First-principles data

1. CrMnCoSi in F-43m: hybrid DFT (HSE06) (remark: doubtful) computed band-gap energy 0.0 eV
2. Nb<sub>10</sub>PbSn in C2/m, #12, -2.25% uniaxial strain along [100]: hybrid DFT (HSE06) computed band-gap energy 0.0 eV